DFT results

r2SCAN meta-GGA gives a pair made of the C interstitial and the N interstitial in silicon (charge -1) (remark: such values missed their lab check; one k-point can split like atoms by about 0.3 eV; the frozen core may make Si's shifts 10 to 20% too large) an average initial-state Si 2p core-level shift (CLS, binding-energy scale) from pristine bulk for 2 atoms in the shell 4.2 Å from the defect center, higher in value of the shell's 2 environments of -0.42 eV.
r2SCAN meta-GGA gives Mg on Si's site next to a vacancy of O in alpha-quartz SiO2 [P3221] (charge 0) (remark: such values missed their lab check; an unsure alignment) a Si 2p binding energy shift relative to defect-free bulk in the initial-state approximation (single atom 4.3 Å from the defect centre) of -1.17 eV, an O 1s binding energy shift relative to defect-free bulk in the initial-state approximation (single atom 4.7 Å from the defect centre) of 0.68 eV, a Si 2p binding energy shift relative to defect-free bulk in the initial-state approximation (single atom 5.1 Å from the defect centre) of -1.13 eV, a Si 2p binding energy shift from the defect-free crystal in the initial-state approximation, for one atom 5.2 Å from the defect centre (lower value of 2 site types at this distance) of 1.18 eV and an initial-state Si 2p core-level shift (CLS, binding-energy scale) from pristine bulk for one atom in the shell 5.2 Å from the defect center, higher in value of the shell's 2 site classes of 1.24 eV.
r2SCAN meta-GGA gives interstitial Cu in 4H-SiC [P63mc] (4H polytype, charge +1) (remark: such values missed their lab check; the frozen core may make Si's shifts 10 to 20% too large) an initial-state Si 2p BE shift vs. the perfect crystal (avg. of 6 atoms, 2.3 Å from defect center) of 0.74 eV.
r2SCAN meta-GGA gives a pair made of Ti incorporated on the Si sublattice and a vacant N site in beta-silicon nitride (charge +1, on the N site with 3 Si at 1.73 Å) (remark: such values missed their lab check; the frozen core may make Si's shifts 10 to 20% too large) a Si 2p binding energy shift relative to defect-free bulk in the initial-state approximation (single atom 2.2 Å from the defect centre) of 0.95 eV, a Si 2p binding energy shift relative to defect-free bulk in the initial-state approximation (single atom 2.3 Å from the defect centre) of 0.88 eV and an initial-state Si 2p BE shift vs. the perfect crystal (avg. of 2 atoms, 3.1 Å from defect center) of 0.42 eV.